Formula  Symmetry  Case  Functional  Remark  Result
molybdenite (molybdenum disulphide)  P63/mmc, No. 194  C–C defect pair (C_S–C_S), 2H polytype, at the measured lattice, charge -2, D3h symmetry, local vibrational mode: the highest of 4, shared by the defect's C and C  r²SCAN  -  harmonic vibrational frequency shift on substituting ¹³C for both ¹²C atoms of the defect -26.2 1/cm
NH3-assisted Si-O hydrolysis step in aqueous etching of SiO2 (modeled by the Si(OSiH3)(OH)F-OSiH3 cluster)  -  3 extra explicit H2O, [etchant] = 1 M, associative pathway  PBE0-D3(BJ)/SMD//B3LYP-D4  this method missed its lab check; the change with temperature is unreliable  log10 k (Eyring, per bond, k in s⁻¹, 80 °C, 1 M etchant) 4.1
thermal ALD of Cu on Cu(111) from Cu(hfac)2, then HI, then H2  -  doses: 10 Pa for 2 s then 100 Pa for 10 s then 100 Pa for 10 s, with 5 s purges, hfac: hexafluoroacetylacetonate  a mean-field microkinetic model on rev-vdW-DF2 (worse than guessing on published processes)  this model missed its lab check; the precursor already loosens a ligand as it lands; the model has no sink for the precursor's carbon, so any that stays limits growth; no sign that the precursor is stable; rests on which adsorbates are assumed to crowd each other; the precursor may go on decomposing, so the real window may end far lower; by-products leave only because the model's crowding weakens their binding; the window has gaps  maximum ALD window temperature in a 50–400 °C scan 400 °C
H at the coincidence interface of Cu(111) with two sheets of 2H-MoS2  -  areal solute density 1/1.04 nm⁻², commensurate 19:12 surface cells, θ = 6.6°, ε(MoS2) = -0.2%, -0.2%  rev-vdW-DF2  not checked against measurements; an idealized interface, with no sites tried inside the MoS2  solute binding energy at the most stable site relative to an interstitial site in bulk Cu, negative if bound -0.10 eV
Hf0.5Zr0.5O2 in the tetragonal P42/nmc phase with 3.12% anion-site N substitution and compensating vacancies on 1.56% of the O sites  -  coherent with the (111) plane of the polar phase at +2% biaxial strain, in its own most stable orientation, one SQS supercell (Hf16Zr16O61N2)  r2SCAN+rVV10  this method missed its lab check; the tetragonal cell is distorted, and is tetragonal only on average  ΔE vs. polar Pca21 film 8.6 meV per formula unit
gaseous Mo(SiH3O)(acac)2(OH)  -  acac: acetylacetonate  ωB97M-V//ωB97X-D3(BJ)  -  spin multiplicity of the ground state 3
zirconium orthosilicate  I41/amd, No. 141  Ta-for-Si substitution  DD-RSH-CAM  this method missed its lab check on levels  PL FWHM (300 K, hole capture, initial charge 0) 0.80 eV
aluminum nitride  -  Li–Ca defect pair (Li_Al–Ca_Al), charge 0, spin 1/2, about C1 symmetry, nucleus: Al with 4 N at 1.84 to 1.96 Å, 2.79 Å from the atom with the most spin  r2SCAN on HSE06 geometries  -  ²⁷Al quadrupolar coupling constant 11.0 MHz; net spin within the atom's Voronoi cell 0.003 electrons
clean Si(001)-2×1  -  band of the bend of GeH bonded to three Si (2 modes per cell) at the reacting site after the step SnH4(g) → SnH3* + H* (at neighbouring atoms of two dimers in one row (bare Ge and bare Ge)), 2.4 nm² cell  rev-vdW-DF2  the product may have lower forms  intensity-weighted centroid of the harmonic frequencies 543 1/cm
boundary diffusion of Zn in hcp Ru along the (20-21)[1-210] symmetric tilt boundary  -  -  GGA-PBEsol  the same calculation in r2SCAN missed its lab check  solute segregation energy from the preferred site in bulk ruthenium (negative for binding) -0.74 eV
InGaZnO4 (amorphous, quench rate = 3 K/ps)  -  O atom (bonded to 1 In, 1 Ga and 1 Zn; 2.74 Å from the defect) at an O vacancy with one H 2.2 Å away (charge -1; as H on metal; the missing O was bonded to 2 Ga and 1 Zn; the metals nearest to the vacant site are Ga at 1.6 Å, Ga at 1.6 Å, Zn at 2.1 Å, Ga at 3.2 Å and Zn at 3.4 Å)  LAK on r2SCAN geometries  such values missed their lab check; a learned potential made the glass; metals trap two of the electrons, and in HSE06 such forms are almost never as stable as charge +1  ¹⁷O quadrupolar coupling constant C_Q -4.45 MHz
aqueous-phase scission of the hafnium–oxygen bond in HfF3-OHf(OH)3 (a molecular model for HfO2) by the HF2⁻ ion  -  with 3 extra explicit water molecules and 1 M etchant, route where the new group first attaches to the metal  ωB97M-V/C-PCM//B3LYP-D4  this method missed its lab check; the change with temperature is unreliable; the metal has fewer neighbors than in many solids, so may react far more easily than its film; the metal may hold too few waters; ωB97M-V's barriers on metals are below measured ones; forms with a further bridge, which can be much lower, were left out  log10 k (Eyring, per bond, k in s⁻¹, 80 °C, 1 M etchant) 4.3
polar orthorhombic Hf0.5Zr0.5O2(001) thin film (space group Pca2_1) with silicon-terminated CoSi2(001) top and bottom electrodes shorted together  -  8 cation planes thick, ordered alloy, fluorite-type CoSi2 strained to fit the film, abrupt single-domain model, polarization counted from cubic fluorite, with 1/2 O removed for each outermost cation at its top interface, polarized away from the top interface  r2SCAN+rVV10  not checked against measurements; the electrode is strained by up to 5.1%  change in conduction band offset at the top electrode relative to the stoichiometric interface 0.22 eV
CH3CH2I* dissociation to CH2CH2I* + H* on Cl/Rh(111) with 6.0 Cl atoms/nm²  -  in-plane cell area 1.01 nm²  harmonic transition-state theory on r2SCAN+rVV10//rev-vdW-DF2  the same calculation in rev-vdW-DF2 missed its lab check on clean surfaces' barriers; any barrier to entering the layer is left out; the slab's lower magnetic state isn't used  log10 of the reactive uptake coefficient at 300 °C, excluding site blocking by the layer -3.2
ZrN(100)-supported Sb_3 cluster (bare support)  -  unreacted with the surface  RPBE  the same calculation in r2SCAN+rVV10 missed its lab check; the program warned about an electronic state  energy change on going from the flat-lying to the heaped or upright form 1.06 eV
amorphous phase of Zr2Al2O7  -  reaction Al-O + H2 → Al-H + H-O of one molecule with one Al-O bond, 3-bond average, typical sites  PBE0-D3(BJ) on r2SCAN+rVV10 geometries  barely checked against measurements; a learned potential made the glass; probably about 0.2 eV too low, to judge by coupled cluster on molecules; the search is unsure in glasses with a metal; many such bonds gave no path; at some sites the attacked bond doesn't fully break; at some sites a higher saddle may lie on the way  saddle-point energy (isolated molecule + pristine glass taken as zero) 1.97 eV